First-principles data

r2SCAN gives Ba4AlSbO8 [Cmmm] a density of 6.38 g/cm³, an energy above competing phases of -3 meV/atom and a cohesive energy of 5.42 eV/atom.
PBEsol, harmonic predicts that tetragonal BaLuRu₄Ge₄ [P4/mmm] (element: Lu) has a lowest optical phonon at Γ (negative if imaginary) by PBEsol of 61 cm⁻¹, a highest phonon at Γ without the LO shift by PBEsol of 298 cm⁻¹, a lowest phonon among the waves that double the cell (negative if imaginary) by PBEsol of 35 cm⁻¹, a most imaginary phonon (negative, or 0 if there is none) by PBEsol of 0 cm⁻¹, a top of the phonon spectrum by PBEsol of 298 cm⁻¹ and a mean phonon frequency by PBEsol of 169 cm⁻¹.
r2SCAN+rVV10 predicts that trigonal Cd₃Si₈P₈Br₆ [P312] has a formation energy of -0.5 eV/atom.
HSE06 gives W2NiP3 [C2/m] a calculated band gap of 0.0 eV.
r2SCAN gives orthorhombic URhSi [Pnma] a formation energy of -0.8 eV/atom.
r2SCAN gives trigonal Ca₄Mn₂As₂Te₃ [P3̄m1] a calculated least direct gap of 1.58 eV.
PBE gives tetragonal YNbO₄ [I4₁/amd] a net magnetic moment of 0.0 μB/atom.
r2SCAN predicts that hexagonal YFe₂Co₃ [P6/mmm] has a net magnetic moment of 1.6 μB/atom.
r2SCAN+rVV10 gives tetragonal NaGaTe₂ [I4/mcm] a net magnetic moment of 0.0 μB/atom.
PBE predicts that hexagonal CsTiBr₃ [P6₃/mmc] has a net magnetic moment of 0.0 μB/atom.
PBE gives tetragonal V₂Rh₄GeAs [P4/mmm] a largest atomic moment of 1.22 μB, a magnetisation of 0.00 T, a size of the spin polarisation at Fermi level of 0.0 % and a lead of parallel spins over the best other order of -4 meV per magnetic atom.
PBE predicts that CsTmZnTe3 [Cmcm] (remark: 4f moments left out) has a net magnetic moment of 0.0 μB/atom.
HSE06 predicts that orthorhombic Sr₂BiO₂(AsO₄) [Cmc2₁] has a calculated least direct gap of 4.31 eV.
HSE06 gives monoclinic Sr(NO₂)₂ [Cm] a volume of 17 Å³/atom.
r2SCAN predicts that rhombohedral TiF₃ has a density of 3.10 g/cm³, an energy above competing phases of -180 meV/atom and a cohesive energy of 5.48 eV/atom. In the lab, it shows a density of 2.98 g/cm³ and a cohesive energy of 5.36 eV per atom (heats of formation).
r2SCAN+U gives monoclinic CuCoF₆ [C2/m] a largest atomic moment of 3.06 μB, a magnetisation of 0.24 T and a lead of parallel spins over the best other order of -200.2 meV per magnetic atom.